DFT results

LAK on r2SCAN geometries predicts that an O atom (bonded to 1 Ga and 2 Zn; 2.95 Å from the defect) at interstitial H (charge -1; as H on metal; nearest metals Zn at 1.6 Å, Zn at 1.7 Å, Zn at 2.9 Å, Zn at 3.1 Å and In at 3.3 Å) in low-density a-InGaZnO4 model with ρ = 5.53 g·cm⁻³ (remark: such values missed their lab check; a learned potential made the glass; usually not the lowest form at this charge) has a NQCC C_Q for ¹⁷O of 5.45 MHz.